Simulation summary

ωB97X-D3(BJ) gives the gas-phase protolysis RhCp(CO)2 + N2H4 → Rh(NH2NH)(CO)2 + CpH a distance between the newly bonded Rh and N atoms in the first product of 2.01 Å, a Mayer bond order (MBO) of the newly formed Rh–N bond in the first product of 1.17, a Hirshfeld charge q(Rh) in the first product of 0.15 e, a length of the newly formed H–C bond in the second product of 1.11 Å and a Mayer bond order of the new H-C bond in the second product of 0.92.
r²SCAN+rVV10 predicts that the reaction Cl* + H* → HCl(g) (recombinative desorption; both atoms leave one Ge atom) with both atoms from the first of two neighbouring top atoms that aren't dimerised (GeH-Cl and GeH-H) on otherwise H-saturated Ge(001)-2×1 with in-plane strain ε∥ = −3.0% (2.41 nm² simulation cell) (remark: this method missed its lab check on barriers) has an activation energy E<sub>a</sub> of 1.85 eV and a reverse barrier from the adsorbed products of 0.67 eV.
ωB97M-V//r²SCAN+rVV10 predicts that BF<sub>3</sub> on mixed F/NH-terminated β-Si<sub>3</sub>N<sub>4</sub>(0001), 6.0 F and 6.0 NH per nm² (intact molecule, surface coverage 0.67 nm^-2) (remark: not checked against measurements) has a binding energy to the surface (negative if bound) of -0.35 eV.
ωB97M-V/SMD//B3LYP-D4 gives aqueous Ga-O scission with H<sub>2</sub>PO<sub>4</sub>⁻ as the etching species (Ga(OH)<sub>2</sub>(H<sub>2</sub>O)-OGa(OH)<sub>2</sub>(H<sub>2</sub>O) cluster for Ga<sub>2</sub>O<sub>3</sub>) (1 M etchant, 3 more waters treated explicitly, bond from the metal to the incoming group forms first) (remark: this method missed its lab check; the change with temperature is unreliable; the metal has fewer neighbors than in many solids, so may react far more easily than its film; the metal may hold too few waters; ωB97M-V's barriers on metals are below measured ones; forms with a further bridge, which can be much lower, were left out) a Gibbs free energy barrier at 80 °C (largest rise from the reactants or any preceding minimum) of 22.9 kJ/mol, a log10 k (Eyring, per bond, k in s⁻¹, 80 °C, 1 M etchant) of 9.5, a Gibbs free energy barrier at 160 °C (largest rise from the reactants or any preceding minimum) of 35.6 kJ/mol and a log10 k (Eyring, per bond, k in s⁻¹, 160 °C, 1 M etchant) of 8.7.
scalar-relativistic r²SCAN predicts that an isolated pair of neutral Li and Cu atoms (lowest electronic state found, spin-unrestricted) has a ⟨S²⟩ at 0.3 Å of 2.00, a ⟨S²⟩ at 0.35 Å of 2.00, a ⟨S²⟩ at 0.4 Å of 2.00, a ⟨S²⟩ at 0.45 Å of 2.00, a ⟨S²⟩ at 0.5 Å of 2.00 and a ⟨S²⟩ at 0.6 Å of 0.00.
HSE gives W<sub>i</sub> in 4H-silicon carbide in #186 (N↑ − N↓ equivalent to 1 μB at q = +3 and 0 μB at q = +2) (remark: such values missed their lab check) a FWHM at 0 K of the luminescence from electron capture by a centre of charge +3 of 0.34 eV.
r²SCAN-D4//ωB97X-D3(BJ) predicts that the reaction IrH(PF<sub>3</sub>)<sub>3</sub>(g) + e⁻ → IrH(PF<sub>3</sub>)<sub>2</sub>(g) + PF<sub>3</sub>⁻(g) (remark: not checked against measurements) has a thermochemical threshold at 0 K of 2.46 eV.
HISS predicts that interstitial H in amorphous Ga-Zn oxide (Ga:Zn = 1:1) (remark: a learned potential made the glass; not checked against measurements) has a standard deviation σ over samples of the transition energy level ε(+1/-1), based on the energetically preferred site of each charge state, with q = -1 limited to hydride geometries of 0.20 eV and a sample-to-sample standard deviation of the +1/-1 charge-state transition level, between the ground-state sites of each charge of 0.20 eV.
r²SCAN predicts that an O atom (bonded to 1 In and 2 Ga; 3.85 Å from the defect) at interstitial H (charge +1; as a hydroxyl; nearest metals Ga at 2.2 Å, Ga at 2.5 Å, Ga at 2.7 Å, In at 2.8 Å and Ga at 3.3 Å) in amorphous InGaZnO_x (In/Ga/Zn molar ratio 2/2/1) (remark: not checked against measurements; a learned potential made the glass; without the cell's charged background, about 0.2 eV higher per unit of positive charge; with the core hole its sign may differ) has an O 1s binding energy shift in the initial-state approximation, relative to the O mean in the pristine film of 0.18 eV and an O 1s binding energy shift without final-state effects, relative to the same atom in the absence of the defect of 0.31 eV.
r²SCAN+rVV10 predicts that free-standing GeO<sub>2</sub> in the rutile structure (P42/mnm, (110) slab, thickness = 4 cation layers) (2×1 cell, with 2 × (O replaced by 2 F) on each face per 36 Å² cell) (remark: not checked against measurements) has an effective coordination number (ECoN) of cation layer 1, counted from the surface (average of the two surfaces) of 5.8 and an effective coordination number (ECoN) of cation layer 2, counted from the surface (average of the two surfaces) of 6.0.
LDA predicts that RbTaO<sub>3</sub> perovskite (stress-free, space group Pm-3m, pseudocubic axes a ≤ b ≤ c, single domain at 0 K and fixed strain) (remark: the same calculation in r2SCAN+rVV10 missed its lab check; a very soft mode makes the permittivity uncertain along one axis; functionals disagree over twofold along one direction; functionals disagree on whether it's polar; the soft mode is very sensitive to the pseudopotentials) has an average static dielectric constant of 1070, an ε<sub>s</sub> along a of 930, a static permittivity ε<sub>b</sub> of 1140 and a total (ionic + electronic) dielectric constant in the c direction of 1140.
optB88-vdW//rev-vdW-DF2 gives H–H bond breaking (H<sub>2</sub>* → 2 H*) on Ru(0001) at an acac precoverage of 1.9 per nm² (1.59 nm² cell, acac: acetylacetonate) (remark: not checked against measurements; an adsorbed state may be short-lived) a reaction energy with each species adsorbed separately of -0.64 eV.
a mean-field microkinetic model on optB88-vdW//rev-vdW-DF2 (worse than guessing on published processes) gives thermal ALD of Rh on Rh(111) using Rh(acac)3 and O<sub>2</sub> (doses: 10 Pa for 2 s then 100 Pa for 10 s, with 5 s purges, acac: acetylacetonate) (remark: this model missed its lab check; the model has no sink for the precursor's carbon, so any that stays limits growth; no sign that the precursor is stable) a maximum ALD window temperature in a 50–400 °C scan of 400 °C.
r²SCAN predicts that an In atom (neighbours O at 2.10, 2.12, 2.23, 2.24 and 2.26 Å; nearest metal Ga at 3.11 Å; 1.98 Å from the defect) at an O vacancy holding one H (charge 0; as H on metal; the missing O was bonded to 1 In, 1 Ga and 2 Zn; nearest metals In at 2.0 Å, In at 2.0 Å, Zn at 2.1 Å, Ga at 2.6 Å and Zn at 3.3 Å) in amorphous InGaZnO_x (In/Ga/Zn molar ratio 1/1/2) (remark: not checked against measurements; a learned potential made the glass; it may ionize in a larger cell; this method's Ga and In couplings were 30 to 70% too small in two measured radicals; the isotropic part lacks core polarization; this form is never the stable one in HSE06) has a ¹¹⁵In isotropic hyperfine coupling constant of 1349 MHz, a ¹¹⁵In hyperfine coupling tensor principal component (smallest in magnitude) of 1310 MHz, a ¹¹⁵In A-tensor principal value (middle by absolute value) of 1318 MHz and a ¹¹⁵In hyperfine interaction along the principal axis of strongest coupling of 1419 MHz.
HSE predicts that interstitial H near the interface of SiO2 on Si0.75Ge0.25(110) strained to Si (0.1 Å into the Si0.75Ge0.25 from interface 2, bonded to 2 Si at charge +1, bonded to 1 Si at charge -1) (remark: one site in one model; a metastable level; this method missed its lab check) has an E<sub>t</sub> − E<sub>v</sub> (0/-1), Si<sub>0.75</sub>Ge<sub>0.25</sub> of 0.25 eV, an energy from the 0/-1 defect transition level up to the Si<sub>0.75</sub>Ge<sub>0.25</sub> CBM of 0.65 eV, a (0/-1) charge transition level above the VBM of amorphous SiO<sub>2</sub> of 4.11 eV and a trap depth below the conduction band of amorphous SiO<sub>2</sub>, 0/-1 transition of 3.36 eV.
RPBE molecular dynamics gives one impact of a neutral 50 eV Ar atom on clean Cu(111) surface (incident along the normal, on a line that passes 0.71 Å from Cu at the top and 1.90 Å from Cu at the top, slab at 0 K) (remark: not checked against measurements; one trajectory, not a mean) a maximum penetration depth of Ar below the topmost surface atom (negative if above it) of -0.51 Å and a greatest recoil energy of any of the slab's atoms of 24.68 eV.
LC-ωPBE + transition-state theory with a kT/h prefactor gives an N dangling bond (backed by two Si) near the interface of Si<sub>4</sub>O<sub>5</sub>N<sub>2</sub> on Si(001) (4.6 Å into the amorphous Si4O5N2 from interface 2, total charge 0, reaction: N• + H2 → N-H + H) (remark: one path at one site in one model; not checked against measurements) a base-10 logarithm of the reverse rate constant (s⁻¹) including zero-point energy at 125 °C of 1.1 and a base-10 logarithm of the reverse rate constant (s⁻¹) including zero-point energy at 400 °C of 6.1.
LAK + Boltzmann transport with a constant relaxation time gives TaPt3 in Pmmn (r2SCAN structure, axes a < c < b) (remark: the same calculation in r2SCAN missed its lab check on Hall coefficients for a constant mean free path; so anisotropic that a polycrystal's value can lie far from the mean) an ordinary low-field Hall coefficient R<sub>H</sub> for B ∥ a at 295 K (negative for electrons) of 7.52 ×10⁻¹⁰ m³/C, an ordinary R<sub>H</sub> at 295 K (H ∥ b, low-field limit, negative if electron-like) of 1.67 ×10⁻¹⁰ m³/C, an ordinary Hall coefficient R<sub>0</sub> in the low-field limit (T = 295 K, H ∥ c, negative for electrons) of 2.06 ×10⁻¹⁰ m³/C and an orientationally averaged weak-field ordinary Hall coefficient at 295 K of 3.75 ×10⁻¹⁰ m³/C.
r²SCAN gives an In atom (bonded to 6 O; to 5 O without the defect; 3.14 Å from the defect) at interstitial H (charge +1; as a hydroxyl; nearest metals Ga at 2.5 Å, In at 2.6 Å, In at 2.6 Å, In at 2.9 Å and In at 2.9 Å) in a-InGaO (In:Ga = 1:2) (remark: not checked against measurements; a learned potential made the glass; includes a lasting rearrangement of the glass; without the cell's charged background, about 0.2 eV higher per unit of positive charge; with the core hole its sign may differ) an In 1s binding energy shift in the initial-state approximation, relative to the In mean in the pristine film of -0.06 eV and an In 1s binding energy shift without final-state effects, relative to the same atom in the absence of the defect of 0.13 eV.
LDA gives Ga-doped rutile TiO<sub>2</sub> with 2 Ga replacing Ti and 1 O vacancy per 8 formula units (most stable configuration considered, (110) epilayer with +2% biaxial strain, P1 symmetry, undistorted rutile axes ordered so that a ≤ b, one domain, fixed cell, 0 K) (remark: the same calculation in r2SCAN+rVV10 missed its lab check; for one orientation of the dopants; the cell is polar, so this may be a frozen ferroelectric's response; r2SCAN+rVV10 missed a lab check of how strain shifts anatase's soft mode; undoped rutile TiO2 comes out much too soft) an electric-field-induced polarisation at 1 MV/cm along the softer of the two film-normal directions of 4.43 μC/cm² and a stored energy density at an out-of-plane field of 1 MV/cm in the softer direction of 2.19 J/cm³.
r²SCAN+rVV10 with HSE06 band edges predicts that Ge on W's site in 2H-WSe2 in P63/mmc has a lower end of the stable charge-state range of -2 e.
TASK on r²SCAN geometries gives ZnO (P63mc) with Hf on 1.39% of the Zn sites (5.9×10²⁰ cm⁻³) (periodic array of neutral dopants, at the undoped r2SCAN lattice, no spin-orbit coupling) (remark: not checked against measurements) a penetration of the Fermi level into the conduction band of the impurity-free host with as many electrons in a uniform positive background of 1.149 eV.
r²SCAN on HSE06 geometries predicts that the F<sub>O</sub>-Mg<sub>In</sub> complex in bixbyite indium oxide in #206 (charge +1, spin 1/2, on the In site with 6 O at a mean 2.18 Å, about C1 symmetry, nucleus: Mg with 5 O at 2.07 to 2.22 Å and 1 F at 2.14 Å, part of the defect, 2.22 Å from the atom with the most spin) (remark: the isotropic part lacks core polarization) has an isotropic part of the ²⁵Mg hyperfine tensor of 1.66 MHz and an anisotropic ²⁵Mg hyperfine coupling constant b (A∥ = a + 2b) of -0.16 MHz.
HSE predicts that Zn<sub>i</sub> in C40 molybdenum disilicide (remark: an unsure finite-size correction; a lower state may be missing; a charge may not be stable; this method missed its lab check) has a charge-state transition level (0/2+) referenced to the VBM of 0.41 eV and a charge-state transition level (0/2+) under the CBM of 0.12 eV.